First-principles data

Compound & Space group & Case & Functional & Result \\
\hline
BaSeTe & Cc, No. 9 & - & PBEsol & electron band mass 0.13 m_0 \\
ordered Ge0.2Si0.8C & P3m1, No. 156 & +0.5% biaxial strain in the (0001) plane & PBEsol & a 3.125 Å; lattice parameter c 12.71 Å; theoretical density 3.785 g/cm3; ⟨dNN⟩ 1.896 Å; shortest C–X distance (X in the first shell) 1.885 Å; d_max from C to its first coordination shell 1.989 Å \\
InHgAsS3 & Cc & +0.75% biaxial strain in the (001) plane & PBE & direction-averaged hole mass mh (harmonic mean) 0.571 m_0; strain-induced change in total energy 0.086 meV atom⁻¹; half-trace of the in-plane stress tensor (compression negative) 0.108 GPa \\
In5AlP6 & P-4m2, No. 115 & - & PET-MAD-S 1.6 (machine-learned potential) & bulk modulus B0 67 GPa \\